{"formula": "gaseous CoCp(PF3)⁺", "case": "quartet, cation of: (cyclopentadienyl)(trifluorophosphine)cobalt", "xc": "ωB97X-D3(BJ)", "remark": "a ground state's spin is unsure", "net Hirshfeld charge on the Co atom [e]": 0.38, "cyclopentadienyl Hirshfeld charge q(Cp) [e]": 0.28, "Hirshfeld charge q(PF₃) [e]": 0.35, "Hirshfeld N_α − N_β for the Co atom": 2.52, "Hirshfeld spin density on the cyclopentadienyl ligand": 0.42, "Hirshfeld α−β population summed over the PF3 ligand": 0.06}